gaseous SF5Cl, name: chloropentafluorosulfur by binary-encounter-Bethe (BEB) theory on Hartree-Fock orbitals with an ωB97M-V threshold (remark: not checked against measurements) => total electron-impact ionization cross section at 15 eV 0.356 Å², total electron-impact ionization cross section at 20 eV 1.29 Å², total electron-impact ionization cross section at 30 eV 4.04 Å², total electron-impact ionization cross section at 50 eV 7.39 Å², total electron-impact ionization cross section at 70 eV 8.83 Å², total electron-impact ionization cross section at 100 eV 9.48 Å²
gas-phase dissociative ionization e⁻ + BMeI → BMe⁺ + I + 2 e⁻ by B2GP-PLYP-D3(BJ)//ωB97X-D3(BJ) (remark: not checked against measurements) => thermochemical threshold energy at 0 K 11.14 eV
a single Ag adatom on Ag(111) under 3% of biaxial tension by r2SCAN+rVV10 => distance to the nearest Ag atom (at the easiest hop's saddle) 2.65 Å, height above the clean surface's outermost atom (at the easiest hop's saddle) 2.02 Å, Bader charge (at the easiest hop's saddle) -0.01 e, magnitude of its Hirshfeld spin moment (at the easiest hop's saddle) 0.00 μB
nitrogen substituting for oxygen in amorphous indium gallium oxide with In:Ga = 1:2 by r2SCAN meta-GGA (remark: a learned potential made the glass; not checked against measurements, and a related check on crystals missed; a single hole may be bound too weakly) => standard deviation over sites of the effective correlation energy U 0.91 eV